Relaxed structures from a DFT study of the reaction SbH* → Sb* + H* (decomposition of an adsorbed fragment; the group's H moves to a surface Si atom that is two bonds from its site) bridging the two atoms of one dimer (Si and Si) on otherwise clean Si0.5Ge0.5(001)-2×1, strained to the lattice of Si (−2.0%)

They can include metastable forms and reference structures, such as a clean host or a free molecule. Learned potentials proposed many of the starting structures, and made any amorphous part.

A slab (Ge55H33SbSi57), relaxed in r2SCAN+rVV10 with the first 64 atoms held:
146
Lattice="15.3748 0 0 0 15.3748 0 0 0 25" pbc="T T F"
H 1.922 0.803 6.033
H 5.766 0.766 6
H 9.609 0.803 6.033
H 13.453 0.766 6
H 1.922 3.04 6.033
H 9.609 3.04 6.033
H 5.766 3.078 6
H 13.453 3.078 6
H 1.922 4.647 6.033
H 5.766 4.647 6.033
H 9.609 4.61 6
H 13.453 4.61 6
H 1.922 6.884 6.033
H 5.766 6.884 6.033
H 9.609 6.921 6
H 13.453 6.921 6
H 1.922 8.453 6
H 5.766 8.453 6
H 9.609 8.453 6
H 13.453 8.491 6.033
H 13.453 10.728 6.033
H 1.922 10.765 6
H 5.766 10.765 6
H 9.609 10.765 6
H 1.922 12.335 6.033
H 5.766 12.335 6.033
H 9.609 12.297 6
H 13.453 12.335 6.033
H 1.922 14.571 6.033
H 5.766 14.571 6.033
H 9.609 14.609 6
H 13.453 14.571 6.033
Si 1.922 1.922 7.018
Ge 5.766 1.922 7.018
Si 9.609 1.922 7.018
Ge 13.453 1.922 7.018
Si 1.922 5.766 7.018
Si 5.766 5.766 7.018
Ge 9.609 5.766 7.018
Ge 13.453 5.766 7.018
Ge 1.922 9.609 7.018
Ge 5.766 9.609 7.018
Ge 9.609 9.609 7.018
Si 13.453 9.609 7.018
Si 1.922 13.453 7.018
Si 5.766 13.453 7.018
Ge 9.609 13.453 7.018
Si 13.453 13.453 7.018
Si 0 1.922 8.424
Ge 3.844 1.922 8.424
Si 7.687 1.922 8.424
Ge 11.531 1.922 8.424
Ge 0 5.766 8.424
Si 3.844 5.766 8.424
Ge 7.687 5.766 8.424
Ge 11.531 5.766 8.424
Ge 0 9.609 8.424
Si 3.844 9.609 8.424
Si 7.687 9.609 8.424
Si 11.531 9.609 8.424
Ge 0 13.453 8.424
Ge 3.844 13.453 8.424
Si 7.687 13.453 8.424
Si 11.531 13.453 8.424
Si 15.329 0.03 9.803
Ge 7.65 3.817 9.833
Si 11.575 3.842 9.834
Ge 15.319 3.814 9.847
Si 3.881 3.868 9.782
Ge 3.855 7.685 9.825
Si 15.368 7.684 9.812
Ge 3.865 11.503 9.825
Si 7.692 11.529 9.772
Si 11.55 11.533 9.774
Si 15.359 11.535 9.816
Si 7.673 15.373 9.786
Ge 3.833 0.001 9.87
Ge 7.696 7.715 9.876
Ge 11.539 7.72 9.853
Ge 11.556 15.344 9.858
Si 1.85 0.03 11.146
Ge 1.969 3.815 11.143
Si 1.887 7.712 11.135
Si 1.899 11.51 11.117
Si 9.62 11.519 11.086
Ge 9.63 3.813 11.173
Si 9.637 7.709 11.25
Si 9.568 15.359 11.151
Ge 5.793 0.007 11.304
Si 13.484 0.017 11.284
Si 13.42 3.824 11.303
Ge 5.721 3.855 11.312
Ge 13.498 7.696 11.289
Ge 5.815 11.512 11.276
Ge 13.452 11.557 11.269
Ge 5.756 7.678 11.362
Si 9.58 13.414 12.443
Si 1.916 1.896 12.523
Si 9.579 1.863 12.525
Ge 1.921 5.79 12.535
Si 1.908 9.624 12.459
Si 9.585 9.676 12.523
Ge 1.894 13.446 12.489
Ge 9.588 5.756 12.615
Si 13.431 1.922 12.682
Si 13.527 9.627 12.693
Si 13.501 13.498 12.694
Ge 5.714 1.925 12.8
Ge 13.493 5.738 12.765
Ge 5.749 9.623 12.815
Ge 5.739 13.44 12.766
Ge 5.795 5.747 12.853
Ge 11.448 1.842 14.031
Ge 0.031 1.872 14.034
Si 0.109 9.538 13.992
Ge 11.542 9.494 14.005
Si 3.67 9.695 14.024
Si 7.788 13.413 13.992
Ge 11.468 13.63 13.966
Si 3.684 2.001 14.077
Ge 7.755 2.055 14.149
Si 0.094 5.92 14.112
Si 7.797 9.607 14.062
Si 3.725 13.274 14.075
Si 0.039 13.58 14.071
Ge 3.768 5.631 14.212
Ge 11.522 5.811 14.205
Ge 7.794 5.709 14.266
Si 8.703 0.011 14.81
Si 0.946 3.897 14.842
Si 2.795 7.687 14.81
Si 0.935 11.567 14.768
Si 10.523 3.827 14.902
Ge 10.751 11.548 14.917
Ge 2.853 15.315 14.88
Si 8.383 7.755 15.348
Si 8.352 11.532 15.264
Si 10.757 7.736 15.367
Si 0.566 7.766 15.524
Ge 0.471 0.007 15.688
Ge 10.979 0.007 15.682
Ge 3.201 3.746 15.746
Ge 3.206 11.478 15.652
Ge 8.291 3.824 15.858
H 7.971 11.604 16.699
Sb 9.595 8.012 17.559

A slab (Ge55H33SbSi57), relaxed in r2SCAN+rVV10 with the first 64 atoms held:
146
Lattice="15.3748 0 0 0 15.3748 0 0 0 25" pbc="T T F"
H 1.922 0.803 6.033
H 5.766 0.766 6
H 9.609 0.803 6.033
H 13.453 0.766 6
H 1.922 3.04 6.033
H 9.609 3.04 6.033
H 5.766 3.078 6
H 13.453 3.078 6
H 1.922 4.647 6.033
H 5.766 4.647 6.033
H 9.609 4.61 6
H 13.453 4.61 6
H 1.922 6.884 6.033
H 5.766 6.884 6.033
H 9.609 6.921 6
H 13.453 6.921 6
H 1.922 8.453 6
H 5.766 8.453 6
H 9.609 8.453 6
H 13.453 8.491 6.033
H 13.453 10.728 6.033
H 1.922 10.765 6
H 5.766 10.765 6
H 9.609 10.765 6
H 1.922 12.335 6.033
H 5.766 12.335 6.033
H 9.609 12.297 6
H 13.453 12.335 6.033
H 1.922 14.571 6.033
H 5.766 14.571 6.033
H 9.609 14.609 6
H 13.453 14.571 6.033
Si 1.922 1.922 7.018
Ge 5.766 1.922 7.018
Si 9.609 1.922 7.018
Ge 13.453 1.922 7.018
Si 1.922 5.766 7.018
Si 5.766 5.766 7.018
Ge 9.609 5.766 7.018
Ge 13.453 5.766 7.018
Ge 1.922 9.609 7.018
Ge 5.766 9.609 7.018
Ge 9.609 9.609 7.018
Si 13.453 9.609 7.018
Si 1.922 13.453 7.018
Si 5.766 13.453 7.018
Ge 9.609 13.453 7.018
Si 13.453 13.453 7.018
Si 0 1.922 8.424
Ge 3.844 1.922 8.424
Si 7.687 1.922 8.424
Ge 11.531 1.922 8.424
Ge 0 5.766 8.424
Si 3.844 5.766 8.424
Ge 7.687 5.766 8.424
Ge 11.531 5.766 8.424
Ge 0 9.609 8.424
Si 3.844 9.609 8.424
Si 7.687 9.609 8.424
Si 11.531 9.609 8.424
Ge 0 13.453 8.424
Ge 3.844 13.453 8.424
Si 7.687 13.453 8.424
Si 11.531 13.453 8.424
Si 7.678 0 9.791
Si 15.323 0.028 9.812
Ge 7.659 3.826 9.845
Ge 15.327 3.809 9.839
Si 3.875 3.863 9.773
Ge 3.848 7.688 9.822
Ge 11.547 7.716 9.842
Si 15.366 7.687 9.812
Ge 3.872 11.501 9.831
Si 7.686 11.531 9.769
Si 11.553 11.535 9.772
Si 15.362 11.534 9.819
Si 11.582 3.853 9.85
Ge 7.673 7.711 9.854
Ge 11.557 15.344 9.861
Ge 3.842 15.37 9.878
Si 1.852 0.026 11.146
Ge 1.972 3.808 11.143
Si 1.885 7.714 11.136
Si 1.904 11.51 11.121
Si 9.617 11.567 11.069
Si 9.572 0.01 11.153
Ge 9.635 3.805 11.214
Si 9.616 7.723 11.191
Si 13.477 0.011 11.301
Ge 5.711 3.811 11.291
Si 13.441 3.791 11.299
Ge 13.496 7.7 11.29
Ge 5.823 11.509 11.292
Ge 13.452 11.554 11.274
Ge 5.805 15.353 11.32
Ge 5.752 7.683 11.356
Si 9.573 9.68 12.428
Si 1.921 1.891 12.527
Ge 1.927 5.787 12.527
Si 1.911 9.623 12.464
Ge 1.903 13.445 12.496
Si 9.574 13.451 12.456
Si 9.613 1.864 12.559
Ge 9.63 5.837 12.615
Si 13.405 1.908 12.716
Ge 13.537 5.72 12.72
Si 13.521 9.626 12.708
Si 13.489 13.484 12.712
Ge 5.735 1.897 12.804
Ge 5.752 5.72 12.791
Ge 5.775 9.613 12.837
Ge 5.791 13.417 12.813
Ge 11.466 9.614 13.942
Ge 0.03 1.855 14.035
Si 0.111 9.533 14.003
Si 3.681 9.691 14.032
Si 7.871 9.737 14.037
Ge 11.456 13.638 13.99
Ge 11.427 1.887 14.085
Si 3.697 1.982 14.069
Ge 7.778 2.009 14.142
Ge 11.563 5.678 14.106
Si 0.107 5.898 14.104
Si 3.744 13.26 14.08
Si 7.838 13.301 14.07
Si 0.042 13.57 14.074
Ge 3.769 5.615 14.208
Ge 7.739 5.576 14.177
Si 0.956 3.873 14.838
Si 2.807 7.678 14.803
Si 0.942 11.561 14.777
Si 8.703 15.326 14.817
Ge 10.498 11.606 14.883
Ge 2.863 15.3 14.881
Si 8.348 7.688 15.078
Si 10.881 7.669 15.159
Si 10.815 3.812 15.375
Si 0.577 7.747 15.517
Si 8.214 11.503 15.599
Ge 10.974 0.012 15.69
Ge 3.215 3.727 15.741
Ge 3.212 11.472 15.66
Ge 0.481 15.37 15.69
Ge 8.337 3.788 15.827
H 11.551 3.775 16.675
Sb 9.565 7.025 17.167

A slab (Ge55H33SbSi57, net moment 2 μB), relaxed in r2SCAN+rVV10 with the first 64 atoms held:
146
Lattice="15.3748 0 0 0 15.3748 0 0 0 25" pbc="T T F"
H 1.922 0.803 6.033
H 5.766 0.766 6
H 9.609 0.803 6.033
H 13.453 0.766 6
H 1.922 3.04 6.033
H 9.609 3.04 6.033
H 5.766 3.078 6
H 13.453 3.078 6
H 1.922 4.647 6.033
H 5.766 4.647 6.033
H 9.609 4.61 6
H 13.453 4.61 6
H 1.922 6.884 6.033
H 5.766 6.884 6.033
H 9.609 6.921 6
H 13.453 6.921 6
H 1.922 8.453 6
H 5.766 8.453 6
H 9.609 8.453 6
H 13.453 8.491 6.033
H 13.453 10.728 6.033
H 1.922 10.765 6
H 5.766 10.765 6
H 9.609 10.765 6
H 1.922 12.335 6.033
H 5.766 12.335 6.033
H 9.609 12.297 6
H 13.453 12.335 6.033
H 1.922 14.571 6.033
H 5.766 14.571 6.033
H 9.609 14.609 6
H 13.453 14.571 6.033
Si 1.922 1.922 7.018
Ge 5.766 1.922 7.018
Si 9.609 1.922 7.018
Ge 13.453 1.922 7.018
Si 1.922 5.766 7.018
Si 5.766 5.766 7.018
Ge 9.609 5.766 7.018
Ge 13.453 5.766 7.018
Ge 1.922 9.609 7.018
Ge 5.766 9.609 7.018
Ge 9.609 9.609 7.018
Si 13.453 9.609 7.018
Si 1.922 13.453 7.018
Si 5.766 13.453 7.018
Ge 9.609 13.453 7.018
Si 13.453 13.453 7.018
Si 0 1.922 8.424
Ge 3.844 1.922 8.424
Si 7.687 1.922 8.424
Ge 11.531 1.922 8.424
Ge 0 5.766 8.424
Si 3.844 5.766 8.424
Ge 7.687 5.766 8.424
Ge 11.531 5.766 8.424
Ge 0 9.609 8.424
Si 3.844 9.609 8.424
Si 7.687 9.609 8.424
Si 11.531 9.609 8.424
Ge 0 13.453 8.424
Ge 3.844 13.453 8.424
Si 7.687 13.453 8.424
Si 11.531 13.453 8.424
Si 7.68 0.001 9.787
Si 15.329 0.028 9.808
Ge 7.657 3.816 9.827
Si 11.588 3.842 9.831
Ge 15.319 3.814 9.847
Si 3.878 3.867 9.779
Ge 3.846 7.689 9.826
Ge 11.538 7.717 9.848
Si 15.358 7.687 9.817
Ge 3.872 11.503 9.831
Si 7.692 11.53 9.775
Si 11.548 11.534 9.778
Si 15.36 11.535 9.82
Ge 7.679 7.713 9.859
Ge 11.561 15.345 9.857
Ge 3.841 15.371 9.876
Si 1.855 0.026 11.148
Ge 1.969 3.813 11.143
Si 1.879 7.715 11.139
Si 1.903 11.51 11.12
Si 9.617 11.536 11.09
Si 9.574 15.367 11.147
Ge 9.639 3.8 11.159
Si 9.612 7.717 11.211
Si 13.485 0.009 11.291
Ge 5.727 3.84 11.299
Si 13.427 3.816 11.313
Ge 13.487 7.71 11.303
Ge 5.822 11.515 11.291
Ge 13.451 11.557 11.274
Ge 5.806 15.354 11.314
Ge 5.753 7.706 11.359
Si 1.923 1.895 12.522
Si 9.631 1.874 12.517
Ge 1.917 5.788 12.533
Si 1.909 9.625 12.466
Si 9.572 9.659 12.483
Ge 1.905 13.445 12.496
Si 9.58 13.44 12.453
Ge 9.632 5.76 12.552
Si 13.429 1.909 12.694
Si 13.514 9.64 12.72
Si 13.491 13.49 12.711
Ge 5.705 1.911 12.786
Ge 13.505 5.746 12.764
Ge 5.745 5.751 12.809
Ge 5.777 9.633 12.847
Ge 5.792 13.426 12.812
Ge 11.449 1.84 14.045
Ge 0.038 1.866 14.033
Si 0.109 9.545 14.002
Ge 11.486 9.597 13.987
Si 3.679 9.703 14.031
Ge 11.456 13.621 13.99
Ge 7.772 1.926 14.083
Si 3.688 1.993 14.079
Ge 7.778 5.749 14.14
Ge 11.487 5.739 14.121
Si 0.097 5.917 14.12
Si 7.85 9.754 14.077
Si 3.745 13.267 14.081
Si 7.843 13.305 14.068
Si 0.043 13.577 14.074
Ge 3.756 5.632 14.217
Si 0.95 3.89 14.842
Si 2.8 7.697 14.813
Si 0.943 11.57 14.78
Si 8.752 15.294 14.835
Ge 10.505 11.595 14.886
Ge 2.861 15.304 14.882
Si 10.77 7.711 15.217
Si 8.415 7.78 15.19
Si 10.933 3.78 15.32
Ge 8.49 3.816 15.453
Si 0.573 7.767 15.527
Si 8.22 11.534 15.607
Ge 0.48 0.005 15.689
Ge 11.021 0.004 15.697
Ge 3.207 3.74 15.748
Ge 3.212 11.48 15.662
H 11.518 3.734 16.691
Sb 9.587 7.783 17.489
